First-principles data

(100) ordered Hf₀.₅Zr₀.₅N surface (Pmmn, #59), 9.4-Å-thick slab by DFT-r2SCAN (remark: doubtful: it includes the strain energy of another functional's geometry) => surface energy γ 2.7 J/m2
ordered Na₂Se₂.₅S₀.₅ (Cm, #8) by PET-OMat-S+D3(BJ) (machine-learned potential) => VRH shear modulus G 11.47 GPa, polycrystalline Young's modulus (Hill) 30.21 GPa, maximum zone-centre phonon frequency ω_max of the modelled cell 313.4 cm-1, enthalpy of mixing ΔH_mix from the Cmc21 end members Na₂S₃ and Na₂Se₃ 21.00 meV/atom, Voigt-Reuss-Hill Poisson ratio ν_VRH 0.317, vL (polycrystal) 3.392 km s⁻¹
(11-20) B4 MgSe surface, 4.2-Å-thick slab by HSE06@PBE => calculated min. direct gap 4.171 eV; vs expt.: bulk MgSe (zinc blende, F-43m): band gap = 4.05 eV (300 K)
CoNi2Cu3 (Pmmm) by DFT-PBE => lattice constant a 2.527 Å, b-axis length 3.527 Å, c-axis lattice parameter 7.649 Å, crystallographic density Dx 8.940 g cm⁻³, average distance from each atom to its closest neighbor 2.492 Å, minimum distance between any two atoms 2.443 Å
TaMoS₄ (Pmmn, #59) by DFT (LDA) => B0 67 GPa
Ge₅Sn (I-4m2, #119) by DFT-PBEsol => lattice constant a 4.119 Å, c-axis lattice parameter 17.53 Å, crystallographic density Dx 5.381 g cm⁻³, average distance from each atom to its closest neighbor 2.505 Å, smallest separation between two non-hydrogen atoms 2.485 Å
(001) CoNiSi₂ surface (P2₁, #4), 4.4-Å-thick slab by DFT-r2SCAN => WF 4.8 eV
Al2TeSe, Sb substituting for Se in a sheet, 1 in 9 by PBE0@PBE (remark: doubtful) => IP 5.9 eV